Computed values

Q: What does r2SCAN+rVV10 give for TcI3Cl (C2/m)?
A: The atomic volume is 32.4 Å³/atom.

Q: What does HSE06 hybrid DFT give for CeCr4Am3O12 (Pm)?
A: The calculated Eg is 2.10 eV.

Q: What does r2SCAN shifted to the HSE06 gap give for wolframite-type ScNbO4 (P2/c)?
A: The direct optical absorption onset E_onset at 1 μm⁻¹ is 5.22 eV, the calculated offset of the absorption onset above the band gap is 0.09 eV, the direct optical absorption onset E_onset at 10 μm⁻¹ is 5.45 eV, the direct absorption coefficient at 589 nm is 0.00 per μm and the ideal solar cell efficiency η (thickness L = 0.5 μm, direct absorption) is 0.0 %.

Task: estimate the r2SCAN meta-GGA result for BaSr3Pd (Pm-3m).
Answer: average interband ε₂ between 800 and 2500 nm 24

Task: estimate the r2SCAN meta-GGA result for Sm3SbO7 (Cmcm).
Answer: electron effective mass 0.58 m_e

Task: estimate the r2SCAN+U result for Ni2V3W(PO4)6 (P1).
Answer: me* at 8° from b 35 m_e

Q: What does r2SCAN meta-GGA give for Mg3Zn6Ga5 (Pmmn)?
A: The closest Zn–Zn contact distance is 2.49 Å, the Zn–Ga nearest-neighbor distance is 2.51 Å, the Mg–Zn nearest-neighbor distance is 2.83 Å and the Mg–Ga nearest-neighbor distance is 2.93 Å.

Task: estimate the r2SCAN+U+rVV10 shifted to the HSE06 gap result for RbZnCrCl6 (P312).
Answer: refractive index n (λ → ∞) 1.75, electronic part of the relative permittivity (εel) 3.05, n(589 nm) 1.78, optical anisotropy Δn in the long-wavelength limit 0.027, optical anisotropy Δn (589 nm) 0.032 and Abbe number Vd 28

Task: estimate the r2SCAN meta-GGA result for Mo2Ga (I4/mmm).
Answer: D(EF) 0.84 per eV per atom

Q: What does r2SCAN meta-GGA give for Ca2Ni3Cu4 (Fmmm)?
A: The lightness (L*) is 81, the CIELAB a* is 0.00, the CIELAB b* is 6 and the chroma C* is 6.

Q: What does r2SCAN meta-GGA give for HfTi2Ni4Sb4 (I-42m)?
A: The average Bader volume per Hf atom is 14.1 Å^3, the average Bader volume per Ti atom is 10.9 Å^3, the average Bader volume per Ni atom is 16.1 Å^3 and the average Bader volume per Sb atom is 26.7 Å^3.

Task: estimate the r2SCAN meta-GGA result for La8CoNiIr2 (Cmmm).
Answer: free-carrier plasma energy without interband screening 2.60 eV, lowest principal unscreened plasma frequency 2.22 eV, ħω of the lowest plasmon 10.24 eV, plasmonic figure of merit −ε′/ε″ at 633 nm 0.37, fraction of incident sunlight absorbed by an opaque specimen 45 % and visible light transmittance of a 10 nm film 34 %

Q: What does r2SCAN meta-GGA give for Mg2Pd9Zn (P4/mmm)?
A: The plasma frequency ωp is 5.14 eV, the Fermi velocity vF (rms) is 3.99 ×10⁵ m/s, the ρ0λ product is 9.24 ×10⁻¹⁶ Ω m², the lowest plasma frequency ωp is 4.83 eV, the largest intraband plasma frequency is 5.29 eV and the ρλ product along the best axis is 8.93 ×10⁻¹⁶ Ω m².

Q: What does r2SCAN+rVV10 give for C21H15BiO6 (R3)?
A: The energy spacing of the two uppermost valence bands is 0.00 eV.

Task: estimate the r2SCAN meta-GGA result for TaNb2Ir3 (P4/mmm).
Answer: imaginary dielectric function ε2 (interband only) at 0.5 eV 44, imaginary dielectric function ε2 (interband only) at 0.75 eV 24, imaginary dielectric function ε2 (interband only) at 1 eV 15, imaginary dielectric function ε2 (interband only) at 1.25 eV 6.6, imaginary dielectric function ε2 (interband only) at 1.5 eV 5.9 and imaginary dielectric function ε2 (interband only) at 2 eV 21

Q: What does r2SCAN meta-GGA give for La3Co7Zn2 (R-3m) (remark: metallic, and in good metals electrons carry most of the heat)?
A: The bulk-to-shear modulus ratio is 3.87, the longitudinal speed of sound is 3.87 km s⁻¹, the vt is 1.70 km s⁻¹, the Debye sound velocity vD is 1.92 km s⁻¹, the Debye characteristic temperature is 224 K and the amorphous limit of the lattice thermal conductivity is 0.62 W/mK.

Q: What does r2SCAN+rVV10 give for Pd2RhTe6 (C2/m)?
A: The Pd 4d orbital occupancy per atom is 9.1, the band center ε_4d − EF of occupied Pd states is -3.97 eV, the Rh 4d orbital occupancy per atom is 8.3, the band center ε_4d − EF of occupied Rh states is -2.75 eV, the Te 5s orbital occupancy per atom is 1.9 and the band center ε_5s − EF of occupied Te states is -11.59 eV.

Task: estimate the r2SCAN meta-GGA result for Zr4Ge2CN (P-3m1).
Answer: wavelength at the reflectance minimum 610 nm and dip reflectivity R_dip 49 %

Task: estimate the r2SCAN meta-GGA result for La3Rh3Ga2 (Cmcm).
Answer: ΔHf -0.82 eV atom⁻¹

Task: estimate the r2SCAN+rVV10 result for Rb2KNpSe4 (P2/m).
Answer: average QTAIM charge of Rb 0.79 e, average QTAIM charge of K 0.78 e, average QTAIM charge of Np 1.90 e and average QTAIM charge of Se -1.07 e

Task: estimate the r2SCAN meta-GGA result for CaLa5Mg4 (P4/mmm).
Answer: 11 component of the elastic stiffness tensor in Voigt notation 45.6 GPa, 12 component of the elastic stiffness tensor in Voigt notation 23.2 GPa, 13 component of the elastic stiffness tensor in Voigt notation 24.2 GPa, 33 component of the elastic stiffness tensor in Voigt notation 36.3 GPa, 44 component of the elastic stiffness tensor in Voigt notation 30.7 GPa and 66 component of the elastic stiffness tensor in Voigt notation 31.0 GPa

Task: estimate the r2SCAN+U result for K5V3F14 (Cccm).
Answer: ΔHf -3.21 eV atom⁻¹

Task: estimate the r2SCAN meta-GGA result for Y4MnZn (P-1).
Answer: D(EF) 0.79 per eV per atom

Task: estimate the r2SCAN shifted to the HSE06 gap result for Hf2ON2 (P1).
Answer: refractive index n (λ → ∞) 2.49, electronic part of the relative permittivity (εel) 6.19, n(589 nm) 2.59, optical anisotropy Δn in the long-wavelength limit 0.028, optical anisotropy Δn (589 nm) 0.034 and Abbe number Vd 20